amorphous InGaZnO4, In atom (neighbours O at 2.05, 2.11, 2.15, 2.17, 2.31 and 2.59 Å; nearest metal Zn at 3.06 Å; 5.27 Å from the defect) at an O vacancy holding one H (charge 0; as H on metal; the missing O was bonded to 1 In, 1 Ga and 1 Zn; nearest metals Ga at 1.9 Å, Zn at 1.9 Å, In at 2.5 Å, Ga at 2.6 Å and In at 2.9 Å)
functional: r²SCAN
remark: not checked against measurements; a learned potential made the glass; it may ionize in a larger cell; this method's Ga and In couplings were 30 to 70% too small in two measured radicals; the isotropic part lacks core polarization; this form is never the stable one in HSE06
isotropic hyperfine interaction with the indium-115 nucleus: 135 MHz
smallest-magnitude eigenvalue of the In-115 hyperfine matrix: 132 MHz
¹¹⁵In HFCC (intermediate-magnitude principal component): 132 MHz
A_max(¹¹⁵In) (hyperfine principal value of largest magnitude): 140 MHz